Simulation summary

At the perturbation theory (r2SCAN) level, NbSe2I2 (C2/m, no. 12) (temperature: 600, bands: hse06, carriers: electrons, doping: 19) shows an ion-clamped dielectric constant passed to AMSET of 6.8.

According to DFT (PBEsol), B2 VRu (Pm-3m, no. 221) has an E_form of -0.21 eV/atom.